Calculated properties

crystal & case & method & remark & E$_z$ in the film (+z along the out-of-plane polarization) [MV/cm] \\
\hline
short-circuited Mo(110)/Hf$_{0.5}$Zr$_{0.5}$O$_2$(001)/Mo(110) capacitor with a polar Pca2_1 film & abrupt-interface single-domain slab with 8 cation planes, ordered cation arrangement, film lattice imposed in plane on bcc Mo, zero of polarization at cubic fluorite, 1/2 O inserted at the top interface per topmost cation, P toward the top electrode & PBEsol on r2SCAN+rVV10 geometries & not checked against measurements & -0.4 \\
short-circuited TiN(111)/Hf$_{0.5}$Zr$_{0.5}$O$_2$(001)/TiN(111) capacitor with a polar Pca2_1 film and Ti-terminated electrodes & 10 cation monolayers, chemically ordered, rocksalt TiN epitaxially strained to the ferroelectric, atomically sharp interfaces, monodomain, P referenced to the Fm-3m fluorite phase & LDA on r2SCAN+rVV10 geometries & not checked against measurements; the film became distorted at an interface & -1.1 \\